DFT results

* TbNdCs₂Te₄ (#13): the study of doping limits (r2SCAN, against HSE06's band edges) n-type Fermi-level pinning position below the conduction band edge -0.88 eV, VBM-referenced Fermi energy at the hole-doping limit -0.38 eV